First-principles data

AlInS2 in #46 by DFT-HSE06 -> m_e* 0.33 mₑ
BeZnSn2As4 in I-4 by PBEsol+D3(BJ) -> m_e* 0.03 mₑ
LiSe2V in #160 by SCAN+rVV10 -> m_e* 0.99 mₑ
H2HfSe in #166, 2D sheet, N = 3 layers by r2SCAN+rVV10 -> m_e* 0.62 mₑ
SrSn2O3 in Cmcm by DFT-HSE06 -> m_e* 0.20 mₑ
Mo3Se4Te4W in #8, 2D sheet, N = 2 layers by r2SCAN+D3(BJ)-ATM -> m_e* 0.54 mₑ
I6Mg2Mn in #162 by r2SCAN+SOC (remark: doubtful) -> m_e* 1.41 mₑ
As6Cs2KRb in #42 by DFT-PBEsol (remark: doubtful: the gap is so narrow that the bands may be inverted) -> m_e* 0.50 mₑ
ClSbSe in #166, 2D sheet, N = 5 layers by DFT (LDA) -> m_e* 0.18 mₑ
HfO8Zr3 in #89 by DFT-r2SCAN -> m_e* 0.97 mₑ
Hf3Se10Zr2 in #12 by r2SCAN+D3(BJ) (remark: doubtful) -> m_e* 0.53 mₑ
Rb2AuCuTe2 in C2/m by DFT-PBEsol -> m_e* 0.29 mₑ
KGaPo2 in I4/mcm by r2SCAN+D3(BJ)-ATM -> m_e* 0.23 mₑ
As2OSSe in #12 by HSE06+D3 -> m_e* 0.39 mₑ
Mo3S6Se4W2 in #8, 2D sheet, N = 2 layers by r2SCAN+D3(BJ) -> m_e* 0.48 mₑ
Cu6S4Se3TeV2 in #8 by DFT-r2SCAN (remark: doubtful) -> m_e* 1.61 mₑ